With HISS, we obtain for an N vacancy near the interface of SiO2 on Si3N4 (model 2) (distance to interface 2 = 0.4 Å, in a-SiO<sub>2</sub>, Si coordination number 3) (remark: one site in one model; a metastable level in HSE06; the defect moves or rebonds away from this site; the same calculation in HSE06 missed its lab check) a Fermi level above the amorphous Si<sub>3</sub>N<sub>4</sub> VBM at which charge states 0 and -1 have equal formation energy of 2.57 eV.